DFT results

DD-r²SCAN gives the complex formed by O replacing C and a F interstitial defect in 4H-SiC (space group P63mc) (in its lowest form at each charge) (remark: not checked against measurements) a relaxation volume for q = +1, EF at the VBM of 9.4 Å3, a relaxation volume ΔV_rel of the +1 charge state, Fermi energy at the conduction band edge of 9.9 Å3, a linear strain dependence of the formation energy under in-plane biaxial tension on (001), defect charge +1, Fermi level pinned at the valence band edge of -268 meV/%, a strain derivative of the defect formation energy for uniaxial stress along [100] (tensile strain positive), charge state +1, EF at the VBM, minimum over defect orientations of -158 meV/% and a formation energy change per unit tensile strain under [100] uniaxial stress, highest value over orientations, q = +1, EF at the valence band maximum of -5 meV/%.